[ωB97X-D3(BJ)] gas-phase silylation Ru(CH3)Cp(CO)2 + SiH4 → Ru(SiH3)Cp(CO)2 + CH4: distance between the Ru and C atoms of the reacting bond in the first reactant = 2.12 Å, Mayer bond order of the reacting Ru-C bond in the first reactant = 0.94, first reactant's Hirshfeld charge on ruthenium = 0.33 e, separation between the H and Si atoms of the second reactant's reacting bond = 1.48 Å, H–Si Mayer bond order in the second reactant (reacting bond) = 0.96
[CCSD(T)//ωB97X-D3(BJ)] H⁻ production by DEA to gas-phase BH(NH3) with B(NH3) as the neutral fragment (remark: not checked against measurements; a ground state's spin is unsure; spin-contaminated): thermodynamic threshold (T = 0 K) = 2.82 eV
[r2SCAN+rVV10] Gd/Nb co-doped tetragonal ZrO2 (P42/nmc) with 12.5% Gd and 12.5% Nb on the cation sites, cell and ions relaxed to zero stress, single Zr24Gd4Nb4O64 SQS cell: effective coordination number around O = 3.0, mean bond length around O = 2.131 Å
[harmonic transition-state theory on r2SCAN+rVV10//rev-vdW-DF2] SiH3OC(CH3)(CHC(CH3)(O))(ads) → SiH2OC(CH3)(CHC(CH3)(O))(ads) + H(ads) on Ir(111) (remark: the same calculation in rev-vdW-DF2 missed its lab check on barriers; the barrier may be far too high, as the path may not begin at the reactant's lowest pose; it probably has a faster way to split; no saddle was found on the path; further bonds break past the saddle): reactive sticking coefficient at 300 °C (log10) = 0.0
[RPBE//rev-vdW-DF2] loss of one H atom from adsorbed CH3N(CH2)CH3 to the W(110) surface, leaving CH3N(CH)CH3* and H* (remark: not checked against measurements): surface reaction energy ΔE, each adsorbate in its own cell = -0.47 eV
[rev-vdW-DF2] the reaction CH3C(CH3)N* → CH3C(CH2)N* + H* on Ni/Si-terminated NiSi(111) (remark: not checked against measurements): surface reaction energy ΔE, each adsorbate in its own cell = -0.45 eV
[RPBE + transition-state theory with a kT/h prefactor] an N dangling bond (backed by two Si) near the interface of Si3N4 on Si(001), 0.1 Å into the amorphous Si3N4 from interface 1, total charge 0, reaction: N• + H2 → N-H + H (remark: one path at one site in one model; the released atom ends up bonded, not free; a carrier stays in the bands, so the reacting atoms have another charge; not checked against measurements): log10 of the zero-point-energy-corrected forward reaction frequency in Hz (s⁻¹) at 125 °C = 7.2, log10 of the zero-point-energy-corrected forward reaction frequency in Hz (s⁻¹) at 400 °C = 9.7, base-10 logarithm of the reverse rate constant (s⁻¹) including zero-point energy at 125 °C = -0.2, base-10 logarithm of the reverse rate constant (s⁻¹) including zero-point energy at 400 °C = 5.4
[LAK on r2SCAN geometries] amorphous In-Ga-Zn-O (In:Ga:Zn = 5:1:6), O atom (bonded to 1 In, 1 Ga and 1 Zn at 1.80 to 2.11 Å), pristine, quenched model 4 (remark: such values missed their lab check; a learned potential made the glass): nuclear quadrupole coupling constant C_Q of ¹⁷O = 3.87 MHz
[harmonic transition-state theory on RPBE//rev-vdW-DF2] iodine abstraction by the Si-terminated CoSi2(111) surface (SiI3N(C(CH3)(NCH(CH3)2))(CH(CH3)2)* → SiI2N(C(CH3)(NCH(CH3)2))(CH(CH3)2)* + I*): log10 of the reverse rate constant in s⁻¹ at 300 °C, per site at unit coverages = -0.4, reactive sticking coefficient at 300 °C (log10) = -20.2
[CCSD(T)//PBE0-D3(BJ)] gas-phase reaction cyclo[C(CH2CH3)CH2CH2CHCHCH] → cyclo[C(CHCH3)CH2CHCHCHCH] + H2 (remark: not checked against measurements): ΔHr(T = 298 K) = 104.8 kJ mol⁻¹
[r2SCAN+rVV10] vacuum-separated Hf0.5Zr0.5O2 (010) slab containing 6 cation planes and constructed from the non-centrosymmetric orthorhombic structure (space group Pca2_1), alternating hafnium and zirconium planes, polar along c, strained +3% in both in-plane directions, both faces bare (remark: not checked against measurements): effective CN in cation plane 1, numbered from the surface inward and averaged over both faces = 5.1, effective CN in cation plane 2, numbered from the surface inward and averaged over both faces = 6.8, effective CN in cation plane 3, numbered from the surface inward and averaged over both faces = 6.7
[HSE06] wurtzite Al0.75Sc0.25N with Hf on 4.17% of the cation sites and C on 4.17% of the anion sites, stress-free, one quasi-random Al34Sc12Hf2C2N46 cell (remark: the same calculation in r2SCAN+rVV10 missed its lab check): optical dielectric constant normal to the c-axis = 4.79, high-frequency dielectric constant parallel to the c axis = 5.10
[rev-vdW-DF2 with HSE06 band edges] tetragonal PTO, P-on-Pb substitution, chemical potentials referenced to the elemental phases (remark: not checked against measurements): E_form (EF at midgap) = 0.66 eV, most stable charge state with the Fermi level at midgap = 1 e
[LAK on r2SCAN geometries] amorphous In-Ga-Zn-O (In:Ga:Zn = 4:2:3), In atom (bonded to 6 O; 2.61 Å from the defect) at interstitial H (charge -1; as a hydroxyl; nearest metals In at 2.6 Å, In at 2.7 Å, In at 3.0 Å, Zn at 3.0 Å and In at 3.2 Å) (remark: such values missed their lab check, which had only other elements; a learned potential made the glass; metals trap two of the electrons, and in HSE06 such forms are almost never as stable as charge +1): ¹¹⁵In nuclear quadrupole coupling constant (C_Q) = 159 MHz
[RPBE on rescaled rev-vdW-DF2 geometries] one bromine atom incorporated on the cobalt sublattice of CoSi at 3.0 Å below the Co/Si-terminated (100) face (remark: the same calculation in rev-vdW-DF2 missed its lab check on pure metals; the clean slab may be magnetic; metastable, as a structure with a displaced host atom lies over 1 eV lower): ΔE_sub for μ(Br) = E(HBr gas) − ½ E(H2 gas) and μ(Co) = E(FM solid Co) = 6.55 eV
[RPBE//rev-vdW-DF2] Ru(CH2CHCHCH2)(PhEt) adsorbed on Ru(0001) precovered with 7.5 H per nm², 1.59 nm² cell, PhEt: ethylbenzene (remark: the same calculation in rev-vdW-DF2 missed its lab check on clean surfaces): chemisorption or physisorption energy (negative if bound) = -0.24 eV, change in adsorbate binding energy from the clean surface (positive = weakened, negative = strengthened) = 0.16 eV
[r2SCAN] silicon (Fd-3m, cubic), fully relaxed (110)[1-10] shear deformation: shear stress (true) at 42% applied shear strain = 10.1 GPa
[r2SCAN+rVV10] SiH2(NMe2)2 adsorbed on fluorinated α-Al2O3(0001), with 15.3 bridging F per nm², coverage 0.73 × 10¹⁴ cm⁻², molecular state: total Bader charge summed over the adsorbate atoms, net of nuclear charge = 0.04 e, adsorbate-induced shift of the vacuum level = -0.33 eV
[B2GP-PLYP-D3(BJ)//ωB97X-D3(BJ)] gas-phase dissociative ionization e⁻ + MnMe(CO) → MnMe⁺ + CO + 2 e⁻ (remark: not checked against measurements; spin-contaminated; a structure keeps a stray imaginary mode): thermodynamic threshold (T = 0 K) = 7.07 eV
[HSE06 + Boltzmann transport with a constant mean free path] Nb4V2Si5 (Ibam), r2SCAN structure, axes c < a < b (remark: the same calculation in r2SCAN missed its lab check; a component's sign depends on the scattering that is assumed): low-field Hall coefficient R0 for H ∥ a at T = 295 K = -0.805 ×10⁻¹⁰ m³/C, ordinary RH (B ∥ b, B → 0, 295 K) = -2.42 ×10⁻¹⁰ m³/C, low-field ordinary Hall coefficient RH at 295 K for B ∥ c = 3.82 ×10⁻¹⁰ m³/C, orientation-averaged normal Hall coefficient at 295 K (low field, negative for n-type conduction) = 0.199 ×10⁻¹⁰ m³/C
[r2SCAN] amorphous In-Ga-Zn-O (In:Ga:Zn = 3:1:2), Zn atom (neighbours O at 1.92, 1.95, 2.07 and 2.12 Å; H at 1.79 Å; nearest metal In at 3.12 Å; 1.79 Å from the defect) at interstitial H (charge 0; as H on metal; nearest metals Zn at 1.7 Å, Zn at 1.8 Å, Zn at 3.0 Å, In at 3.6 Å and In at 3.7 Å) (remark: a learned potential made the glass; the structure isn't a minimum in HSE06; the isotropic part lacks core polarization; this form is never the stable one in HSE06): ⁶⁷Zn isotropic hyperfine parameter A_iso = -68.0 MHz, zinc-67 principal hyperfine parameter A of smallest magnitude = -48.0 MHz, ⁶⁷Zn HFC tensor principal value of intermediate magnitude = -68.0 MHz, largest-magnitude ⁶⁷Zn A-tensor principal component = -87.0 MHz
[transition-state theory on rev-vdW-DF2//r2SCAN+rVV10] clean (110) facet of Mo, reaction MoCl5 → MoCl4* + Cl* at a full inhibitor layer of 1-octanethiol (bound by OctSH → C8H17S* + ½ H2; 5.9 per nm²), less one molecule per cell,, at a gas pressure of 10 Pa, in a 1.54 nm² simulation cell (remark: not checked against measurements; each molecule is taken to wait as the bound ion; from a constrained structure, not a true saddle; the adsorbed precursor is ionized, so this holds only at about one per cell; the inhibitors move aside, over an unknown barrier; the reference layer relaxed to a lower form; the top may be a constrained point on the way into the layer; with estimated vibrations): log10[k(400 °C)/s⁻¹] for the adsorbed precursor state reacting = 3.6
[r2SCAN ΔSCF on r2SCAN+rVV10 geometries] gaseous N,N'-diisopropylacetamidine (HiPr-amd), N atom (bonded to 2 C), molecule in vacuo: N 1s CEBE (vs. vacuum, calibrated to one measured line) = 402.73 eV, nitrogen 1s core-electron binding energy shift (ΔCEBE) from N bonded to 3 H in gaseous NH3 = -2.79 eV, N 1s CLS in the initial-state approximation, relative to N bonded to 3 H in an isolated NH3 molecule = -0.79 eV, final-state component ΔE_final of the N 1s shift from N bonded to 3 H in NH3 gas = -2.00 eV
[r2SCAN] amorphous Ga2O3, O vacancy (charge +1; the missing O was bonded to 2 Ga; nearest metals Ga at 1.8 Å, Ga at 1.9 Å, Ga at 2.6 Å, Ga at 3.6 Å and Ga at 3.6 Å) (remark: not checked against measurements; a learned potential made the glass; the structure isn't a minimum in HSE06; this form is never the stable one in HSE06): RMS field spread σB of the whole In, Ga and H EPR hyperfine pattern about its center of gravity = 83.0 mT, residual In, Ga and H hyperfine-induced ESR width without the dominant nucleus (SD of the full spectrum about its centre) = 9.7 mT, spin-density participation ratio normalised to a cell of about 180 atoms = 0.029